PBEsol gives an orthorhombic AgSn2Se3(010) slab in Immm, no. 71 (11.4-Å-thick slab) a surface energy γ of 0.3 J m⁻².

PET-OMat-S (machine-learned potential) gives a L12 CrPt3(311) slab (7.0-Å-thick slab) a surface energy γ of 2.2 J m⁻².

MACE-MPA-0 (machine-learned potential) gives an orthorhombic AuAg4Sn(010) slab in Amm2, no. 38 (9.2-Å-thick slab) a surface energy γ of 0.6 J m⁻².

LDA predicts that a tetragonal Ti3GaN(100) slab in P4/mbm, no. 127 (14.1-Å-thick slab) (remark: doubtful: it includes the strain energy of another functional's geometry) has a surface energy γ of 2.5 J m⁻².